First-principles data

Crystal	Method	d(C–H) in the adsorbate [Å]	d(O–Si) in the adsorbate [Å]	d(Si–H) in the adsorbate [Å]
SiHOC(CH3)(CHC(CH3)(O))* on Mo(321)	rev-vdW-DF2	1.17	1.69	1.70